Simulation summary

KPd₂SiTe₄ [I4̄2m, tetragonal]
functional: r²SCAN
mass density: 5.76 g/cc
E_compound − E_competing phases: 200 meV atom⁻¹
cohesive energy of the solid: 3.21 eV per atom
DOS at E_F: 0.74 per eV per atom

bcc bismuth
functional: r2SCAN+rVV10
heat of formation: 0.19 eV per atom

Y₂ThS₄ [Cmmm, orthorhombic]
functional: r²SCAN
compression modulus: 65 GPa

LiFeP [P4/nmm]
functional: HSE06
calculated E_g: 0.41 eV

lanthanum sulfide iodide [P2₁/c, monoclinic]
functional: r2SCAN+rVV10
mass density: 5.19 g/cc
E_compound − E_competing phases: -17 meV atom⁻¹
cohesive energy of the solid: 5.14 eV per atom
experimental value: LaSI (orthorhombic, Pbca): density = 5.18 g/cm³ (X-ray density)

PdBrCl [I4̄, tetragonal]
functional: r2SCAN+rVV10
mass density: 5.18 g/cc
E_compound − E_competing phases: -1 meV atom⁻¹
cohesive energy of the solid: 2.97 eV per atom

K3Fe4Cl12 [P1], transition: Curie
functional: r2SCAN+U+rVV10 fit to orders
T_C^MFA (total-energy mapping): 342 K

CaTh₂I₆ [C2/m, monoclinic]
functional: HSE06
calculated E_g (direct): 0.87 eV

Rb2TaAgPo4 [C2]
functional: HSE06
calculated E_g: 1.55 eV

Cu₃ScS₃ [R3̄, rhombohedral]
functional: r²SCAN
mass density: 4.85 g/cc
E_compound − E_competing phases: 10 meV atom⁻¹
cohesive energy of the solid: 4.45 eV per atom

KTi2VO6 [Cmcm]
functional: r2SCAN+rVV10
compression modulus: 78 GPa

BaPd₃Ga₂ [Imma, orthorhombic]
functional: r²SCAN
mass density: 8.59 g/cc
cohesive energy of the solid: 4.11 eV per atom
DOS at E_F: 0.22 per eV per atom